| Formula | Space group | Case | Theory | Remark | Vacancy–solute binding energy, positive for attraction [eV] |
|---|---|---|---|---|---|
| TiSi | Pnma, orthorhombic | vacancy-mediated migration of Y, Ti-site substitution plus Ti vacancy, b < c < a cell convention | r2SCAN | not checked against measurements | 0.15 |
| AlMo3 | Pm-3n, cubic | vacancy-mediated migration of Sn, substituting for Mo, as a complex with a vacant Mo site | RPBE on r2SCAN geometries | not checked against measurements | 1.55 |
| PtAl2 | Fm-3m | Mn migration by the vacancy mechanism, on Al's site, paired with a vacancy of Al | RPBE on r2SCAN geometries | not checked against measurements | -0.01 |
| TiRu | Pm-3m, cubic | vacancy-mediated migration of Ta, starting from Ta_Ru + V_Ru, lowest-energy pair with Ta moved to the Ti site | RPBE on r2SCAN geometries | not checked against measurements; the host rearranges differently round the pair and the lone vacancy | -0.26 |
| MoP | P-6m2, hexagonal | vacancy-mediated migration of La, substituting for Mo, as a complex with a vacant Mo site | r2SCAN | not checked against measurements; a structure wasn't relaxed in its final electronic state | 0.56 |
| Nb4N3 | I4/mmm, tetragonal | vacancy-mediated migration of Pd, substituting for Nb, as a complex with a vacant Nb site | PBEsol on r2SCAN geometries | not checked against measurements | 0.33 |
| RhAl | Pm-3m | Zn migration by the vacancy mechanism, on Rh's site, paired with a vacancy of Rh | optB86b-vdW on r2SCAN geometries | not checked against measurements | 0.13 |
| Al3Ni2 | P-3m1, trigonal | vacancy-mediated migration of vanadium, substituting for Al, as a complex with a vacant Al site | PBEsol on r2SCAN geometries | not checked against measurements | 0.18 |
| TiB2 | P6/mmm, hexagonal | vacancy-mediated migration of La, substituting for Ti, as a complex with a vacant Ti site | r2SCAN | not checked against measurements; may not be converged with the cell's size | 0.37 |
| IrSi | Pnma | Rh migration by the vacancy mechanism, starting from Rh on Si's site and a vacancy of Si, whose lowest pair has Rh moved to Ir's site, axes b < a < c | optB86b-vdW on r2SCAN geometries | not checked against measurements; the host rearranges differently round the pair and the lone vacancy | 0.60 |
| TaC | Fm-3m, cubic | vacancy-mediated migration of Cd, substituting for C, as a complex with a vacant C site | r2SCAN | not checked against measurements | 0.11 |
| Mo2C | Pbcn, orthorhombic | vacancy-mediated migration of Sn, on the Mo site, paired with a V_Mo, axes a < c < b | optB86b-vdW on r2SCAN geometries | not checked against measurements; the host rearranges differently round the pair and the lone vacancy | 1.56 |